DFT results

V2SnO6 (P-31m), neutral Li interstitial, 27-atom cell by WC → density of states within about 0.4 eV of the Fermi energy 0.412 states/eV per atom, spin polarisation of the electronic states near the Fermi level 84.49 %, total spin magnetic moment of the cell 6.876 μ_B, largest single-site spin moment (m_max) 0.831 μ_B